Calculations on body-centered tetragonal zinc oxide with r2SCAN+D3(BJ)-ATM yield a lowest optical phonon at the zone centre (negative if imaginary) of 46.43 cm⁻¹.